{"formula": "single Ti adatom at an A step (with a square microfacet) of Pd(111)", "xc": "transition-state theory on PBEsol", "remark": "the same calculation in r2SCAN+rVV10 missed its lab check on barriers; the adatom is metastable, as it's lower once it enters or rearranges the surface", "per-path rate constant for adatom hopping on the terrace at 25 °C [s⁻¹]": 3.2e+10, "per-path rate constant for adatom hopping on the terrace at 100 °C [s⁻¹]": 8.5e+10}
{"formula": "rhombohedral LaAlO3", "case": "Cu_Al, overall spin moment 0 μB when the defect charge is +2, 1 μB when it is +1", "xc": "DD-r²SCAN", "remark": "the spin is unsure; a lower electronic state was found; such values missed their lab check", "emission bandwidth at 0 K for electron capture by a center of charge +2 [eV]": 0.55}